Calculated properties

Ir(111)-(2×2) with 0.25 ML of O in fcc sites, surface Ir atom (bonded to 9 Ir, and to Cl of the adsorbate; 1.3 Å below the adsorbate-free surface's top heavy atom; one of 3 alike) beside reacted MoOCl4 (split into Cl3MoO (on Ir and O) and Cl (on Ir)), adsorbed at an areal density of 0.98/nm² by r²SCAN+rVV10 (remark: other products may be lower) -> shortest bond length Ir-Ir 2.63 Å, longest bond length Ir-Ir 2.77 Å, bond length Ir-Cl (to the adsorbate) 2.45 Å
C [Fd-3m], B on C's site next to S on C's site, charge 0, spin 1/2, about Cs symmetry, nucleus: C with 3 C at 1.52 to 1.54 Å and 1 B at 1.55 Å, 2.53 Å from the atom with the most spin by HSE06 -> principal ¹³C hyperfine value (smallest in size) 19.9 MHz, principal ¹³C hyperfine value (middle in size) 20.2 MHz, principal ¹³C hyperfine value (largest in size) 24.5 MHz, core-polarization part of the isotropic ¹³C hyperfine coupling -0.93 MHz
a single Sb adatom at an A step (with a square microfacet) of Hf(0001) by transition-state theory on r²SCAN+rVV10 with PBEsol's prefactor (remark: this method missed its lab check on barriers; the program warned about an electronic state; the slab's magnetism may be an artefact; only a scale, as the barrier is under 3 kT) -> rate per path of hopping on the terrace (25 °C) 1.1e+11 s⁻¹, rate per path of hopping on the terrace (100 °C) 1.8e+11 s⁻¹, rate per path of hopping on the terrace (250 °C) 3.2e+11 s⁻¹, rate per path of hopping on the terrace (400 °C) 4.4e+11 s⁻¹
free-standing Hf₀.₅Zr₀.₅O₂ slab (parent phase: polar orthorhombic Pca21, orientation: (001), cation layers: 6), polarization along c, alternating Hf and Zr planes, 1×2 surface cell, 2 × (OH⁻ on +P, H⁺ on −P), 2 Sc on Hf sites and 1 O vacancy per 53 Å² cell, dopants in the surface cation layer on the +P side by LDA on r²SCAN+rVV10 geometries (remark: not checked against measurements; includes a lasting rearrangement of the host) -> solution energy (taking up bixbyite Sc2O3 and giving off monoclinic HfO2) 0.112 eV per Sc
In-Ga-Zn oxide (amorphous, 2:3:1 metal atomic ratio), O atom (bonded to 3 In and 1 Zn; 3.53 Å from the defect) at interstitial H (charge -1; as a hydroxyl; nearest metals Zn at 2.3 Å, Zn at 2.4 Å, Ga at 2.5 Å, Ga at 2.6 Å and Zn at 2.7 Å) by HSE06 on r²SCAN geometries (remark: such values missed their lab check; a learned potential made the glass; metals trap two of the electrons, and in HSE06 such forms are almost never as stable as charge +1) -> quadrupole coupling C_Q of ¹⁷O -2.15 MHz
TiN [Fm3̄m], brittle cleavage along a (100) sheet of S solutes occupying N lattice sites, 2.79 S/nm² (1 per 4 in-plane primitive cells), charge-neutral cell, cleaved between planes 2.12 Å apart, Ti and N in the outermost layer of both faces by r2SCAN (remark: not checked against measurements) -> change in the rigid work of separation per S atom (from the pure crystal's) -1.28 eV, peak traction (in rigid separation) 27.2 GPa, relative change in the peak traction (from the pure crystal's) -15.0 %
GaSb [F4̄3m], Ga primary knock-on atom (PKA), one 6.91 eV recoil event along [0.34 0.92 -1] in a 144-atom cell at 0 K, 4-fold coordinated by Sb, launched 49° from the vector to a bonded neighbour, initial line of flight passing 1.1 Å from the Ga atom 4.2 Å ahead by r²SCAN molecular dynamics -> kinetic energy of the struck atom (at 655.11 fs) 0.04 eV
α-cristobalite SiO2(101) with 4.9 single silanols per nm², Hf atom (in C6H16HfN2O; bonded to O and 2 N, and to 2 O of the surface) of the adsorbed product of the step O-Hf(NEtMe)3* + O → O-HfO(NEtMe)2* + NEtMe (earlier: Hf(NEtMe)4 binds at O-H and loses NEtMe as HNEtMe), coverage 0.61 per nm² by r²SCAN on r²SCAN+rVV10 geometries (remark: the product may have lower forms) -> Bader charge of Hf (ground state) 2.45 e, Bader charge of Hf (with the core hole, counting its charge) 2.54 e, local spin moment of Hf (ground state) -0.09 μB, local spin moment of Hf (with the core hole) -0.17 μB, adsorbate's gain of Bader electrons with the core hole (which overstates the charge transfer) 0.26